Simulation summary

Compound & Symmetry & Case & Method & Remark & Result \\
\hline
Ir(111), with a quarter layer of O in fcc hollows (2×2) & - & surface O atom (bonded to Ir, and to C of the adsorbate; 0.8 Å above the adsorbate-free surface's top heavy atom) beside intact adsorbed C2H2, coverage 0.98 per nm² & RPBE ΔSCF on r2SCAN+rVV10 geometries & a bond of the surface opens & O 1s core-level binding energy (CLBE, Fermi-level reference, aligned to one measured peak) 531.03 eV \\
SiH3SiH2 adsorbed on Ni-terminated δ-Ni2Si(100) (axes b < a < c) precovered with 2.9 PF3 per nm² & - & 1.05 nm² cell & rev-vdW-DF2 & this method missed its lab check on clean surfaces; the layer rearranges into a higher form than its reference, and a lower one may exist; a bond is so stretched that an adsorbate may be little more than its pieces & shift in adsorption energy vs. the clean surface (positive if weaker) 0.29 eV \\
Ta & Im$\bar{3}$m & Ge replacing Ta at a ⟨100⟩ dislocation of edge character, b = ⟨100⟩, line direction ⟨011⟩, slip plane (011), defect spacing of 9.3 Å along the line & DFT-PBEsol & the same calculation in r2SCAN missed its lab check & binding energy to the dislocation (positive = attractive) 1.84 eV \\
CH$_{3}$CH$_{2}$I(ads) → C$_{2}$H$_{5}$(ads) + I(ads) on Mo(110) at a PhEt precoverage of 1.7 nm⁻² & - & 1.75 nm² cell, PhEt: ethylbenzene & harmonic transition-state theory on rev-vdW-DF2 & this method missed its lab check on clean surfaces' barriers; a structure isn't fully relaxed; the search may have missed a lower arrangement of the layer; any barrier to entering the layer is left out & log10 of the reactive sticking coefficient at 300 °C, neglecting site blocking by the layer 0.0 \\
amorphous indium-zinc oxide (1:2 In:Zn) & - & O atom (bonded to 2 In and 2 Zn; 2.81 Å from the defect) at an O vacancy holding one H (charge +1; as H on metal; the missing O was bonded to 2 In and 2 Zn; nearest metals Zn at 1.9 Å, In at 2.0 Å, Zn at 2.3 Å, In at 2.4 Å and Zn at 3.3 Å) & DFT-r2SCAN & not checked against measurements; a learned potential made the glass; without the cell's charged background, about 0.2 eV higher per unit of positive charge; with the core hole its sign may differ & O 1s XPS binding energy shift (initial-state approximation) referenced to the mean of all O sites in the defect-free film 0.03 eV; O 1s binding energy shift in the initial-state approximation, relative to the same atom without the defect -0.11 eV \\
α-Al$_{2}$O$_{3}$ (0001) (hydroxylated, bridging OH: 15.3 nm⁻²) & - & C atom (in C5CrO5; bonded to O and Cr; one of 5 alike) of the adsorbed product of the step Cr(CO)6 → Cr(CO)5* + CO, θ = 0.73 nm⁻² & r2SCAN ΔSCF on r2SCAN+rVV10 geometries & its lab check passed, but had no case like this; the product may have lower forms; less sure, as electrons probably drifted into a level that the hole pulls down & C 1s BE (vs. E$_{vac}$ of the adsorbate-free surface, one-point calibration to experiment) 291.41 eV \\
rearranged form of amorphous HfO2 with F, after replacing 2.5 O per nm² by 2 F each & - & reaction O(surface) + 2 HF(g) → 2 F(surface) + H2O(g), 1.20 nm² cell & r2SCAN+rVV10 & not checked against measurements; a rebuilt layer, which a real surface needn't reach; one patch of a glass that a learned potential made; the slab may be too thin & interval-averaged reaction energy (coverage from 1.7/nm² to the current coverage) -1.45 eV \\
Al$_{0.67}$Sc$_{0.33}$N:Ca,Hf (4.17 and 4.17 cat%, respectively), layered hexagonal structure with the layers fixed flat & - & stress-free, Al$_{28}$Sc$_{16}$Hf$_{2}$Ca$_{2}$N$_{48}$ SQS supercell, one configuration & r2SCAN+rVV10 & - & ECN of Ca 4.9; mean bond length around Ca 2.267 Å; ECN of N 4.5; mean bond length around N 2.035 Å \\
substitutionally Mo-doped MgZnO$_{2}$ (Pmc21), Mo_Zn on 3.12% of the Zn sites, 6.6×10²⁰ cm⁻³ & - & ordered alloy, periodic array of neutral dopants, at the undoped r2SCAN lattice, site symmetry 1, no spin-orbit coupling & LAK on r2SCAN geometries & not checked against measurements; another form is close in energy, and other methods may prefer it & E$_{V}$(doped) − E$_{V}$(undoped) with the host cores aligned -0.011 eV; unfolded spectral weight of the valence band maximum 90 %; VBM weight on Mo 0.0 %; difference in valence band edge energy between spin channels (minority minus majority) 0.002 eV; energy shift of the bottom of the conduction band on doping, with the cores of the host atoms lined up 0.024 eV; Bloch spectral weight of the CB edge 78 % \\
RhSi & Pnma & zinc on the rhodium site & RPBE on r2SCAN geometries & not checked against measurements & dissolution energy of Zn with elemental bulk Zn and Rh as reference states 1.98 eV \\
CdSe model cluster Cd(OH)(H$_{2}$O)$_{2}$-SeH at the second transition state of its cadmium–selenium bond scission by HCl in aqueous medium & - & 3 further explicit waters, etchant at 1 mol/L, its parts already together, a path on which the metal first binds the new group; at this point: Cd-Se breaks & ωB97M-V/SMD//B3LYP-D4 & - & Wiberg bond index of the Cd–Se bond to the leaving group 0.04; intrinsic atomic orbital (IAO) charge on the Cd center 1.53 e; net atomic charge of the leaving Se from IAO population analysis -0.83 e \\
MoSi2 & I4/mmm & cleavage through a sheet of Al on Si sites in the (001) plane, C11b structure, 2.44 Al per nm² or 1 per 4 primitive cells of the plane, neutral cell, cut between atomic planes 1.33 Å apart, with Si outermost on both sides & DFT-r2SCAN & - & rigid-body separation energy E$_{sep}$ at a crack opening of 2.2 Å 4.604 J/m²; energy per unit area to pull the two halves far apart without relaxation 5.003 J/m² \\